Calculated properties

Crystal	Case	Theory	Remark	Result
amorphous multicomponent oxide with In, Ga and Zn cations in a mole ratio of 1:2:1	O atom (bonded to 1 In, 1 Ga and 1 Zn; 2.55 Å from the defect) at an O vacancy holding one H (charge -1; as H on metal; the missing O was bonded to 3 Ga; nearest metals In at 1.6 Å, Zn at 1.7 Å, In at 2.6 Å, Ga at 2.7 Å and Zn at 3.9 Å)	HSE06 on r²SCAN geometries	such values missed their lab check; a learned potential made the glass; metals trap two of the electrons, and in HSE06 such forms are almost never as stable as charge +1; the sign means little, as η is near 1	C_Q(¹⁷O) 5.37 MHz
CH3OH adsorbed on Rh(211)	-	rev-vdW-DF2	this method missed its lab check	adsorbate binding energy (negative = attractive) -0.82 eV; formation energy relative to CH4(g), H2O(g) and H2(g) 0.35 eV
InGaZnO4 quenched into the amorphous state at 3 K ps⁻¹	In atom (bonded to 6 O; 3.43 Å from the defect) at an O vacancy holding two H (charge 0; as two H on metals; the missing O was bonded to 3 Ga; nearest metals Ga at 1.6 Å, Ga at 2.1 Å, Ga at 2.8 Å, Ga at 2.9 Å and Zn at 3.3 Å)	r2SCAN meta-GGA	not checked against measurements; a learned potential made the glass; includes a lasting rearrangement of the glass; with the core hole its sign may differ	In 1s binding energy shift in the initial-state approximation, relative to the In mean in the pristine film -0.23 eV; initial-state In 1s core-level shift (CLS) from the same atom's binding energy in the pristine structure 0.02 eV
N2(a) → 2 N(a) over Mo(321)	-	harmonic transition-state theory on optB88-vdW//rev-vdW-DF2	the same calculation in rev-vdW-DF2 missed its lab check on barriers	log₁₀ of the forward rate constant kf (s⁻¹) at 200 °C 11.1; log₁₀ of the forward rate constant kf (s⁻¹) at 300 °C 11.5; log₁₀ of the forward rate constant kf (s⁻¹) at 400 °C 11.7; log₁₀(k_−1/s⁻¹), reverse step, per site with θ = 1 for each reacting adsorbate, T = 300 °C -2.3; log10 of the reactive sticking coefficient at 300 °C 0.0
SiI3CH3* on tetragonal MoSi2(110) (Mo/Si termination)	-	r²SCAN+rVV10//rev-vdW-DF2	the same calculation in rev-vdW-DF2 missed its lab check on binding energies	harmonic free energy of adsorption at 10 Pa and 200 °C -1.42 eV; harmonic free energy of adsorption at 10 Pa and 300 °C -1.14 eV; harmonic free energy of adsorption at 10 Pa and 400 °C -0.86 eV
the reactant complex of the gas-phase insertion SiH4 + GeH2 → GeH3SiH3	singlet	ωB97X-D3(BJ)	-	molar entropy at 298 K and 1 bar referenced to the isolated reactants -114.8 J/(mol K); overall charge on the first reactant's atoms by Hirshfeld (stockholder) partitioning 0.10 e
the gas-phase dissociation IrOI2 → IrI2 + O	-	r²SCAN-D4//ωB97X-D3(BJ)	not checked against measurements	bond dissociation energy D_0 4.76 eV
gas-phase reaction TeMe(OH) → TeMe + OH	-	PBE0-D3(BJ)	-	Te-O bond distance to the departing ligand in the reactant complex 1.968 Å; summed Wiberg-Mayer bond order to the departing ligand 0.82; relaxed bond force constant k_relaxed for the bond that dissociates 320 N/m; Bader charge of the leaving ligand in the reactant -0.56 e; non-ZPE-corrected dissociation energy to fragments in their unrelaxed geometries 288 kJ/mol
loss of Cl from Al(CH3CH(CH2)CH3)3Cl* to form Al(CH3CH(CH2)CH3)3* + Cl* on the RhAl(110) facet with a mixed aluminum–rhodium top layer	-	rev-vdW-DF2	this method missed its lab check; the barrier may be too low, as DFT didn't follow the whole path	activation energy (Ea) relative to the adsorbed reactant state 0.42 eV
CH3CH2CHC(ads) → CH2CH2CHC(ads) + H(ads) on the Ir(211) surface	-	optB88-vdW//rev-vdW-DF2	the same calculation in rev-vdW-DF2 missed its lab check	activation energy (Ea) relative to the adsorbed reactant state 0.49 eV
Si(111), with one H on each top Si atom	etch step (*Si)3SiH + F(g) → (*Si)3Si• + HF(g) (F• taking H), 1.15 nm² cell	r²SCAN+rVV10	not checked against measurements	ΔE (separated reactants → separated products) -2.49 eV; energy change on forming the adsorbed products from the separated reactants -2.67 eV; desorption energy E_des of the volatile product 0.18 eV
4H-SiC	Cu diffusing interstitially, path: the lowest for long-range travel, charge +1	r2SCAN meta-GGA	a rival form or path lies close; not checked against measurements	diffusion barrier at -1.5% volume change under isotropic (hydrostatic) strain 1.739 eV; diffusion barrier at +1.5% volume change under isotropic (hydrostatic) strain 1.657 eV; hopping barrier for (001) biaxial strain of -2% 1.726 eV; hopping barrier for (001) biaxial strain of +2% 1.648 eV; diffusion barrier for the most favourable orientation under uniaxial [100] loading, strain -1% 1.681 eV; diffusion barrier for the most favourable orientation under uniaxial [100] loading, strain +1% 1.649 eV
amorphous Si3N4 surface with 4.3 NH2 nm⁻² and 4.3 NH nm⁻²	BCl3 adsorbed, 1.16 nm² supercell, gas pressure 10 Pa	transition-state theory on optB88-vdW//r²SCAN+rVV10	not checked against measurements; includes a surface proton's move; one patch of a glass that a learned potential made; the slab has a lower form	log10(θ) at adsorption-desorption equilibrium for the intact molecule, 250 °C, reactions ignored 0.0
gas-phase reaction LaEt3 → LaHEt2 + C2H4	-	ωB97M-V//PBE0-D3(BJ)	not checked against measurements; the saddle lies below the separated products	enthalpy of activation at 298 K (one step) 80.3 kJ/mol; one-step free-energy barrier, ΔG‡, at T = 298 K and p = 1 bar 80 kJ/mol; one-step free-energy barrier, ΔG‡, at T = 500 K and p = 1 bar 79 kJ/mol; one-step free-energy barrier, ΔG‡, at T = 700 K and p = 1 bar 79 kJ/mol
clean CoSi2(111) surface terminated by a Si-Co-Si trilayer	etch step HBr(g) → Br (on 1 Co and 1 Si) + H (on 1 Co and 1 Si) (HBr breaking its H-Br bond), surface unit cell of 1.10 nm²	RPBE//r²SCAN+rVV10	not checked against measurements	adsorption energy of the reactant in the initial state, negative when bound 0.02 eV; energy of reaction, separated reactants to product -1.15 eV
a free-standing (110) film of 6 cation layers cut from tetragonal (P42/nmc) ZrO2	indexed on a 3.6 × 3.6 × 5.2 Å cell, with 4 H2O taken up on each face per 26 Å² cell	HSE06 on r²SCAN+rVV10 geometries	not checked against measurements	E_rel w.r.t. monoclinic P21/c bulk and H2O(g) at 0 K -116.4 meV per cation; bulk energy difference ΔE, parent phase minus monoclinic (P21/c) phase 95.3 meV per cation